{"formula": "the reaction Hf(NH3)Cp2Cl* → Hf(HCl)(NH2)Cp2* on Hf/N-terminated HfN(100)", "xc": "harmonic transition-state theory on r²SCAN+rVV10//rev-vdW-DF2", "remark": "the same calculation in rev-vdW-DF2 missed its lab check on barriers; only an estimate, as no saddle converged; a reactant or product has no intact minimum", "decadic logarithm of the forward rate coefficient in s⁻¹ at 200 °C": -9.3, "decadic logarithm of the forward rate coefficient in s⁻¹ at 300 °C": -5.2, "decadic logarithm of the forward rate coefficient in s⁻¹ at 400 °C": -2.4}
{"formula": "monoclinic ZrO2", "case": "zinc-for-zirconium substitution, charge -1, spin 1/2, about C1 symmetry, nucleus: Zn with 3 O at 2.00 to 2.05 Å, part of the defect, 2.6 Å from the atom with the most spin", "xc": "r²SCAN on HSE06 geometries", "remark": "this charge is never the stable one", "zinc-67 nuclear quadrupole coupling constant (NQCC) [MHz]": 22.3, "net unpaired spin inside the atomic Voronoi polyhedron [electrons]": 0.008}
{"formula": "bare wurtzite ZnO(10-10)", "case": "Al atom (in C4H10AlO; bonded to O and C, and to 2 O of the surface) of the adsorbed product of the step AlMe2(OiPr) → AlMe(OiPr)* + Me*, coverage 0.75 per nm²", "xc": "HSE06 ΔSCF on r²SCAN+rVV10 geometries", "remark": "not checked against measurements; the product may have lower forms", "Al 2p3/2 XPS chemical shift with respect to Al bound to O and 2 C in gas-phase dimethylaluminium isopropoxide [eV]": -0.58}
{"formula": "overlayer of CN on Al-terminated NiAl(100)", "case": "surface cell area 1.0 nm²", "xc": "optB88-vdW//rev-vdW-DF2", "remark": "not checked against measurements", "average formation energy ΔE_form per adsorbed species at 1.0 adsorbates/nm², with gaseous CH4, NH3 and H2 as references [eV]": 1.31, "average formation energy ΔE_form per adsorbed species at 3.0 adsorbates/nm², with gaseous CH4, NH3 and H2 as references [eV]": 1.50, "average formation energy ΔE_form per adsorbed species at 4.0 adsorbates/nm², with gaseous CH4, NH3 and H2 as references [eV]": 1.58, "average formation energy ΔE_form per adsorbed species at 6.0 adsorbates/nm², with gaseous CH4, NH3 and H2 as references [eV]": 1.67, "average formation energy ΔE_form per adsorbed species at 7.0 adsorbates/nm², with gaseous CH4, NH3 and H2 as references [eV]": 1.75, "average formation energy ΔE_form per adsorbed species at 8.0 adsorbates/nm², with gaseous CH4, NH3 and H2 as references [eV]": 1.85}
{"formula": "F-43m InSb containing 9.0×10²⁰ cm⁻³ of Cd_In defects (6.25% of In sites)", "case": "ordered neutral dopants, r2SCAN+rVV10 lattice parameters of the pristine host, spin-orbit coupling neglected", "xc": "r2SCAN", "remark": "the same calculation in HSE06 missed its lab check", "Moss–Burstein shift from rigid-band doping of the pure host to the same hole concentration [eV]": 0.615, "optical effective mass of the undoped host at the same hole concentration in the rigid-band approximation [mₑ]": 0.400, "rigid-band unscreened plasma energy of the pristine host at equal hole density [eV]": 1.76}
{"formula": "Al(dmap) adsorbed on Al/Cu-terminated η2-CuAl(001) (axes b < c < a)", "case": "dmap: 1-dimethylamino-2-propoxide", "xc": "RPBE//rev-vdW-DF2", "remark": "the same calculation in rev-vdW-DF2 missed its lab check", "ΔE_form, energy zero set by solid Al and CH4, H2O, NH3 and H2 gases [eV]": 4.34}
{"formula": "InP (F-43m) with Sc on 6.25% of the In sites (1.2×10²¹ cm⁻³)", "case": "periodic array of neutral dopants, at the undoped r2SCAN+rVV10 lattice, no spin-orbit coupling", "xc": "HSE06 on r²SCAN geometries", "remark": "not checked against measurements", "ratio of free-carrier concentration in the host bands to dopant concentration": 0.00, "theoretical Eg (undoped host) [eV]": 1.389, "theoretical eigenvalue gap between occupied and empty bands of the doped system on the k-mesh used [eV]": 1.679}
{"formula": "reconstructed OH-terminated amorphous Al2O3 after substitution of OH by Cl at an areal density of 5.4 nm⁻²", "case": "recoil ejection of AlCl from the surface, kick along the outward normal to the group fragment of 1 Al and 1 Cl as a whole with ligands that it shared with its neighbours, which has 3 Al-O and 1 Cl-Al bonds to the surface and whose Al lies 3.80 Å below the highest atom, 1.11 nm² cell at 0 K, one trajectory after a recoil of 28.84 eV", "xc": "r²SCAN molecular dynamics", "remark": "a learned potential made the glass", "magnetic moment within the fragment of 1 Al and 1 Cl's atomic spheres (at 103.03 fs) [μB]": 0.21}